Σ7(123) molybdenum grain boundary with oxygen segregated to both interstitial site 1 and interstitial site 3 by r2SCAN (our DFT code, on a learned potential's structure, cutoff ev: 600, lead ang: 26, mesh ang: 40, transmission mesh ang: 130) => grain boundary specific resistivity 1.559 fΩ m²
Mo Σ5(310) GB with a vacancy at its small-volume site (3× supercell) by r2SCAN (our DFT code, on a learned potential's structure) => grain boundary specific resistivity 0.907 fΩ m²
a (11-22) grain boundary in Ru by r2SCAN (our DFT code, on a learned potential's structure) => grain boundary specific resistivity 0.384 fΩ m²
a Σ3 twist (110) grain boundary in Cu with O in hole 1 by LDA (CP2K, on a learned potential's structure, grid ry: 600, mesh ang: 28, transmission mesh ang: 130) => grain boundary specific resistivity 0.609 fΩ m²
Σ17(410) Cu GB with S_Cu at the tight site by r2SCAN (our DFT code, on a learned potential's structure, mesh ang: 28, transmission mesh ang: 130) => grain boundary specific resistivity 0.642 fΩ m²
Σ13(510) CSL boundary in W with solute Cl placed interstitially at site no. 1 by r2SCAN (CP2K, on a learned potential's structure, mesh ang: 28, transmission mesh ang: 130) => grain boundary specific resistivity 1.889 fΩ m²
a Σ5 twist (100) grain boundary in Cu with C in hole 1 by r2SCAN (CP2K, on a learned potential's structure, mesh ang: 28, transmission mesh ang: 130) => grain boundary specific resistivity 0.491 fΩ m²
Σ17(410) grain boundary in Mo with O at interstitial site 1 and S at the tight substitutional site by LDA (CP2K, on a learned potential's structure) => grain boundary specific resistivity 1.004 fΩ m²
Cu Σ17(410) GB with interstitial C at site 1, substitutional C at the large-volume site and substitutional O at the small-volume site by r2SCAN (our DFT code, on a learned potential's structure) => grain boundary specific resistivity 1.327 fΩ m²
(21-30) ruthenium grain boundary (form 2) containing both sulfur (position 1) and oxygen (position 3) as interstitial impurities by r2SCAN (CP2K, on a learned potential's structure, mesh ang: 28, transmission mesh ang: 130) => grain boundary specific resistivity 1.363 fΩ m²
Cu Σ3(112) grain boundary by LDA (SIESTA, unrelaxed, basis: single-ζ polarised, mesh ang: 28, transmission mesh ang: 130) => grain boundary specific resistivity 0.1 fΩ m²
Ru (10-15) grain boundary (structure 2) with C at interstitial site 2 by r2SCAN (CP2K, on a learned potential's structure, mesh ang: 28, transmission mesh ang: 130) => grain boundary specific resistivity 0.656 fΩ m²